[r2SCAN + SOC] Na2Ga2SeS2 in C2/m, no. 12: valence spin splitting = 0.00 meV, valence spin splitting coefficient α = 0.00 eV Å, conduction spin splitting = 0.00 meV, conduction spin splitting coefficient α = 0.00 eV Å
[r2SCAN + SOC] PbZnIn2O6 in R3, no. 146: valence spin splitting = 0.00 meV, conduction spin splitting = 0.00 meV